Calculated properties

(C6H10N2)Cl2 (P-1, triclinic); r2SCAN+rVV10; average Bader charge of C 0.08 e; average Bader charge of H 0.34 e; average Bader charge of N -1.19 e; average Bader charge of Cl -0.76 e
Ti2Rh2Sn (P4/mbm, tetragonal); r2SCAN; average interband ε₂ between 800 and 2500 nm 50
YMg2Au4Sn (R-3m, rhombohedral); r2SCAN; Fermi-level DOS including spin-orbit effects 0.34 per eV per atom
Cs2MnZr3O8 (R3m, rhombohedral); r2SCAN+U shifted to the HSE06 gap; long-wavelength refractive index 1.84; optical dielectric constant 3.37; index of refraction at 589 nm 1.87; long-wavelength birefringence 0.122; birefringence at a wavelength of 589 nm 0.133; Abbe number (νd) 34